Compound; Symmetry; measured; Method; Remark; Result
ThCoH4; P21/m; -; r2SCAN+rVV10; -; net moment 0.00 μB/atom
Ba2ZnPN (010) surface; C2/m; -; r2SCAN+rVV10; -; surface energy 0.51 J/m2
LiAg2TaS4; I-42m; -; r2SCAN+rVV10; -; "density 5.17 g/cm³; energy above competing phases 57 meV/atom; cohesive energy 4.35 eV/atom"
KBICl3; Cm; -; evGW0; -; calculated band gap 7.77 eV
DyMgCo3Ni; R3m; -; r2SCAN meta-GGA; -; energy of formation -0.16 eV/atom
Mg4O3Cl2; P-3m1; -; r2SCAN meta-GGA; -; net moment 0.00 μB/atom
AuBe (110) surface; Pm-3m; -; r2SCAN meta-GGA; -; work function 5.07 eV
lithium niobite (LiNbO2); -; -; r2SCAN meta-GGA; -; net moment 0.00 μB/atom
Co2TlAs2; I4/mmm; -; r2SCAN meta-GGA; -; volume 19.1 Å³/atom
HgBe12S13; R3; -; r2SCAN meta-GGA; -; energy of formation -1.12 eV/atom
ZnTe doped to 10^19 cm⁻³ with phosphorus and grown at 1000 °C with the anion chemical potential a fraction 0.1 of the way from the anion-poor to the anion-rich limit; -; -; VASP (PBEsol); -; "log10 of the holes per cm³ 19.02; log10 of the compensating charge per cm³ 14.93; log10 of the solubility per cm³ 20.41; supersaturation -0.759 eV"
TlGaF6; Pmmm; -; HSE06 hybrid DFT; -; calculated least direct gap 3.67 eV
Ag2HgSnS4; Pmn21; band gap 1.32 eV (wurtzite-stannite); HSE06 hybrid DFT; -; calculated least direct gap 1.03 eV
Cu2Al3 (11-20) surface; P-3m1; -; r2SCAN meta-GGA; -; work function 4.56 eV
crystal of CuScO2 with calcium doping of 10^18.3 per cm³, thermally annealed at 600 °C following 600 °C growth at anion share 0.2 and copper share 0.5 under hydrogen at 10^−1.5 bar; -; -; VASP (PBEsol with hybrid band edges); hydrogen from H2 or its compound with the anion, whichever gives it the lower chemical potential; "log10 of the holes per cm³ 17.48; log10 of the compensating charge per cm³ 16.86; supersaturation -0.0851 eV"
NaLaO2; R-3m; -; HSE06 hybrid DFT; -; calculated least direct gap 5.85 eV